Formula & Space group & Case & Functional & Remark & Formation enthalpy [eV] \\
\hline
RhMg$_{2}$Ca & Cmcm, no. 63 & V$_\text{Mg}^{×}$ defect, 32-atom simulation cell, with respect to the elemental phases & HSE06 & doubtful: it includes the strain energy of another functional's geometry & 1.70 \\
ZrTa3C4 & R-3m & neutral O interstitial, 32-atom cell, from the pure elements & PBEsol & - & 1.47 \\
TiMo6Al & C2/m & neutral Mo vacancy (next to 3 Al, 10 Mo and 1 Ti), 24-atom cell, from the pure elements & MS1 & doubtful: it includes the strain energy of another functional's geometry & 3.16 \\
AlAgAu$_{14}$ & P4/mmm, no. 123 & Ag$_\text{Au}^{×}$ defect (site 4 of 5), 32-atom simulation cell, with respect to the elemental phases & PBEsol & - & -0.03 \\
W3Mo5N4 & Pmm2 & neutral W vacancy (site 1 of 3), 24-atom cell, from the pure elements & MACE-MPA-0 (machine-learned potential) & - & 0.64 \\
IrLaGe$_{2}$Si & I4mm, no. 107 & Ge$_\text{Si}^{×}$ defect, 25-atom simulation cell, with respect to the elemental phases & PBEsol & - & 0.17 \\
LiBa3Ru2O9 & P-3m1 & neutral Li interstitial, 30-atom cell, from the pure elements & LDA & doubtful: it includes the strain energy of another functional's geometry & -1.58 \\
Ni$_{5}$AgTe$_{8}$ & I$\bar{4}$m2, no. 119 & Ag$_\text{Te}^{×}$ defect (next to 4 Ni), 28-atom simulation cell, with respect to the elemental phases & r2SCAN+SOC & doubtful: it includes the strain energy of another functional's geometry & 1.54 \\
VTaCu$_{6}$Te$_{8}$ & P$\bar{4}$m2, no. 115 & Ta$_\text{Te}^{×}$ defect (next to 3 Cu and 1 Ta), 32-atom simulation cell, with respect to the elemental phases & vdW-DF-C09 & doubtful: it includes the strain energy of another functional's geometry & 5.05 \\
Ag$_{2}$Pd$_{3}$Y$_{3}$ & P6$_{3}$/mcm, no. 193 & Y$_\text{Pd}^{×}$ defect, 32-atom simulation cell, with respect to the elemental phases & SevenNet-l3i5 (machine-learned potential) & - & 2.56 \\
BiZnSrH & P3m1, no. 156 & V$_\text{H}^{×}$ defect, 36-atom simulation cell, with respect to the elemental phases & r2SCAN & doubtful & 0.84 \\
Zr$_{6}$MgN & P$\bar{1}$, no. 2 & Mg$_\text{Zr}^{×}$ defect (12-fold site), 24-atom simulation cell, with respect to the elemental phases & r2SCAN & - & 0.72 \\
IrNaS$_{2}$ & R$\bar{3}$m, no. 166 & Na$_\text{Ir}^{×}$ defect, 28-atom simulation cell, with respect to the elemental phases & WC & doubtful: it includes the strain energy of another functional's geometry & -0.02 \\
Al$_{3}$Ni$_{2}$Co$_{6}$Rh & Fmmm, no. 69 & V$_\text{Al}^{×}$ defect (next to 8 Co, 3 Ni and 1 Rh), 36-atom simulation cell, with respect to the elemental phases & r2SCAN & doubtful: the cells may differ in a second way, such as a distortion that only some of them made, so their differences needn't come from the stated change & 2.56 \\
MoCo2Al & P4/mmm & neutral C interstitial, 32-atom cell, from the pure elements & HSE06 & doubtful: it includes the strain energy of another functional's geometry & 0.23 \\
Al$_{2}$Co & P4/mmm, no. 123 & Al$_\text{i}^{×}$ defect, Al-rich limit, 24-atom supercell & r2SCAN & - & 1.25 \\
ordered Sn$_{0.125}$Ge$_{0.3125}$Si$_{0.5625}$ & P1, no. 1 & V$_\text{Sn}^{×}$ defect (next to 1 Ge and 3 Si), 32-atom simulation cell, with respect to the elemental phases & vdW-DF-C09 & doubtful: it includes the strain energy of another functional's geometry & 1.23 \\
Rb2PdF2Cl2 & Pmm2 & neutral F vacancy, 28-atom cell, from the pure elements & r2SCAN+D3(BJ) & - & 4.19 \\
LaAuS2 & Pbcm & neutral La vacancy, 32-atom cell, from the pure elements & PBEsol & - & 7.83 \\
In$_{5}$CuPd$_{6}$ & C2/m, no. 12 & V$_\text{In}^{×}$ defect (site 1 of 3), 24-atom simulation cell, with respect to the elemental phases & PET-OMat-S (machine-learned potential) & - & 1.63 \\
In2GaSb3 & P21 & neutral Sb-on-Ga antisite, 24-atom cell, from the pure elements & PBEsol+D3 & doubtful: it includes the strain energy of another functional's geometry & 1.42 \\
ZnCd$_{2}$MgO$_{4}$ & Cm, no. 8 & V$_\text{Cd}^{×}$ defect (site 4 of 4), 32-atom simulation cell, with respect to the elemental phases & HSE06 & doubtful: it includes the strain energy of another functional's geometry & 5.74 \\
Mo$_{2}$V & I4/mmm, no. 139 & Vac$_\text{Mo}^{×}$ defect, Mo-rich limit, 27-atom supercell & r2SCAN & - & 4.13 \\
BiAu$_{2}$Mg & P4/mmm, no. 123 & V$_\text{Bi}^{×}$ defect, 32-atom simulation cell, with respect to the elemental phases & r2SCAN+SOC & doubtful: it includes the strain energy of another functional's geometry & 0.02 \\
Sn$_{2}$Ti$_{2}$Sc$_{2}$O & I4/mmm, no. 139 & V$_\text{O}^{×}$ defect, 35-atom simulation cell, with respect to the elemental phases & BEEF-vdW & doubtful: it includes the strain energy of another functional's geometry & 5.21 \\
Mg2Pd3Cu3 & Pmmm & neutral Mg-on-Cu antisite (next to 4 Cu, 4 Mg and 4 Pd), 32-atom cell, from the pure elements & r2SCAN & - & -0.23 \\
barium aluminum niobate & P4/mmm, no. 123 & V$_\text{Nb}^{×}$ defect, 40-atom simulation cell, with respect to the elemental phases & WC & doubtful: it includes the strain energy of another functional's geometry & 14.61 \\
TiFe$_{3}$Bi$_{3}$PbO$_{12}$ & P1, no. 1 & V$_\text{O}^{×}$ defect (site 6 of 12), 40-atom simulation cell, with respect to the elemental phases & vdW-DF-cx & not the ground state; doubtful: it includes the strain energy of another functional's geometry & 3.38 \\
MoNb$_{2}$TaS$_{8}$ & Pmm2, no. 25 & V$_\text{S}^{×}$ defect (site 3 of 4), 24-atom simulation cell, with respect to the elemental phases & rVV10 & - & 3.12 \\
HfSiC$_{2}$ & P3m1, no. 156 & V$_\text{C}^{×}$ defect (site 3 of 8), 48-atom simulation cell, with respect to the elemental phases & PBEsol & - & 2.86 \\
Al$_{2}$CoTa & P4/mmm, no. 123 & V$_\text{Co}^{×}$ defect, 32-atom simulation cell, with respect to the elemental phases & r2SCAN & - & 0.88 \\
MoV$_{2}$Si & P4$_{2}$/mmc, no. 131 & Vac$_\text{Si}^{×}$ defect, 32-atom simulation cell, with respect to the elemental phases & PET-OMat-S (machine-learned potential) & - & 4.74 \\